DFT results

amorphous InGaZnO4 with 6.9 OH per nm², reaction O-AlEt2* + H2O → O-AlEt(OH)* + C2H6 (co-reactant's ligand exchange; following O-H* + AlEt3 → O-AlEt2* + C2H6; the grafted Al is bonded to one O and one OH of the surface), 1.16 nm² cell; transition-state theory on r2SCAN+rVV10 (remark: this method missed its lab check on barriers; one patch of a glass that a learned potential made; the reference surface relaxed to a lower form); log10 of the number of barrier crossings per second per free site from the gas at 1 Torr, 100 °C 3.1; log10 of the number of barrier crossings per second per free site from the gas at 1 Torr, 200 °C 2.6; log10 of the number of barrier crossings per second per free site from the gas at 1 Torr, 300 °C 2.4; log10 of the number of barrier crossings per second per free site from the gas at 1 Torr, 400 °C 2.2; log₁₀ of the first-order rate constant for reaction from the adsorbed state, in s⁻¹, at 100 °C 4.1; log₁₀ of the first-order rate constant for reaction from the adsorbed state, in s⁻¹, at 200 °C 5.8
GaAl7N8 (Cm), Si on Ga's site, an ordered alloy, in the growth that favours it most, with chemical potentials relative to the elements of -1.24 eV for Si and 0 eV for Ga; r2SCAN with HSE06 band edges + a hydrogenic model with r2SCAN's band mass (remark: not checked against measurements); ΔEf(q = 0) with the Fermi energy at the VBM 2.40 eV
pristine C54 TiSi2(001), F atom (bonded to C, and to Ti of the surface; F-C 1.57 Å, F-surface Ti 2.10 Å; one of 2 alike) of intact adsorbed hexafluorobutadiene, coverage 0.64 per nm²; r2SCAN+rVV10 (remark: the thin slab distorts; the surface is metastable, as it has a lower form; at best metastable, as a reacted form is lower); height above the topmost non-hydrogen atom of the adsorbate-free surface 2.0 Å
Ir(111) with adsorbed cyclo-CH(O)CH2CH2CHCHCH2CH2CH; optB88-vdW//rev-vdW-DF2 (remark: the same calculation in rev-vdW-DF2 missed its lab check; some starts fell apart, so it may be short-lived); formation energy referenced to gas-phase H2O, CH4 and H2 6.83 eV
MoCl2 adsorbed on the Mo (321) facet; optB88-vdW//rev-vdW-DF2 (remark: the same calculation in rev-vdW-DF2 missed its lab check; some starts fell apart, so it may be short-lived); formation energy relative to Mo(s), HCl(g) and H2(g) -4.00 eV
surface reaction CCHCH2CC(ads) + O(ads) → CCHCHCC(ads) + OH(ads) on Ru(0001); harmonic transition-state theory on r2SCAN+rVV10//rev-vdW-DF2 (remark: the same calculation in rev-vdW-DF2 missed its lab check on barriers); log10 of the forward rate constant in site⁻¹ s⁻¹ at 200 °C and unit coverages -4.2; log10 of the forward rate constant in site⁻¹ s⁻¹ at 300 °C and unit coverages -1.2; log10 of the forward rate constant in site⁻¹ s⁻¹ at 400 °C and unit coverages 1.0; log10 of the site-normalized backward rate constant in s⁻¹ at unit coverages, 300 °C 2.8
ZnEt2 adsorbed on a free monolayer of h-BN, coverage 0.74 per nm², intact; rev-vdW-DF2//r2SCAN+rVV10 (remark: not checked against measurements); ΔE_ads (negative means binding) -0.44 eV
Si(100) 2×1 with both atoms of every dimer bearing one H, and Cl in place of 3.4 H per nm², reaction H(surface) + 1/2 Cl2(g) → Cl(surface) + 1/2 H2(g), 1.18 nm² cell; r2SCAN+rVV10 (remark: this method missed its lab check on metals); coverage-averaged reaction energy, 0 → this coverage -1.80 eV